triclinic Ti2Sn2WMoO14 (space group P-1, #2) was studied in r2SCAN+rVV10, where its calculated density equals 6.09 g/cm3, its E_hull (compound itself excluded from the hull) equals 41 meV atom⁻¹ and its E_coh per atom equals 6.00 eV per atom.